Calculated properties

## rock-salt ScN (space group Fm-3m), (001) surface, 6.8 Å film
LAK results
CBM depth below vacuum: 3.01 eV

## baddeleyite-type NbNO (space group P21/c), (010) surface, 5.0 Å film
DFT (PBEsol) results
CBM depth below vacuum: 2.29 eV

## NbP (space group I41md), (110) surface, 8.2 Å film
LAK results
CBM depth below vacuum: 3.87 eV

## cadmium telluride, (110) surface, 4.7 Å thick layer
DFT (LDA) results
CBM depth below vacuum: 3.59 eV
expt.: CdTe (zinc blende, F-43m): electron affinity 4.28 eV (300 K)

## α-PtO2 (space group P-3m1), sheet, 1 layer
HSE06@PBE results
CBM depth below vacuum: 4.83 eV

## tetragonal Mg<sub>2</sub>SnSiN<sub>4</sub> (space group I-4, tetragonal), (100) surface, 4.7 Å thick layer
PBE+D3 results
CBM depth below vacuum: 3.65 eV

## rhombohedral ordered ZnS<sub>0.5</sub>Se<sub>0.5</sub> (space group R3m, rhombohedral), (11-20) surface, 4.0 Å thick layer
DFT (LDA) results
CBM depth below vacuum: 3.02 eV

## quartz (silica) (space group P3<sub>2</sub>21, trigonal), (0001) surface, 10.9 Å thick layer
rSCAN results
CBM depth below vacuum: 4.45 eV
expt.: SiO2 (phase not stated): electron affinity 0.9 eV

## rock-salt CsCl (space group Fm-3m), (110) surface, 9.7 Å film
DFT (PBE) results
CBM depth below vacuum: 1.20 eV

## orthorhombic cadmium stannate, (010) surface, 5.0 Å thick layer
DFT (PBE) results
CBM depth below vacuum: 4.74 eV

## rhombohedral SnBiSbTe<sub>4</sub> (space group R3m, rhombohedral), sheet, 1L nanosheet
DFT (PBE) results
remark: doubtful
CBM depth below vacuum: 4.19 eV

## trigonal ZnHgSTe (space group P3m1, trigonal), (11-20) surface, 8.6 Å thick layer
DFT (PBE) results
CBM depth below vacuum: 4.42 eV

## InAl2Sb3 (space group P3m1), (11-20) surface, 8.9 Å film
SCAN results
CBM depth below vacuum: 4.00 eV

## YScN2 (space group P4/mmm), (110) surface, 7.0 Å film
hybrid DFT (HSE06) results
CBM depth below vacuum: 2.56 eV

## CdCl2-type nickel chloride, sheet, 1L nanosheet
PBE+D3(BJ) results
CBM depth below vacuum: 5.38 eV

## rhombohedral ordered CdSe<sub>0.2</sub>Te<sub>0.8</sub> (space group R3m, rhombohedral), (010) surface, 4.5 Å thick layer
DFT (r2SCAN) results
CBM depth below vacuum: 3.26 eV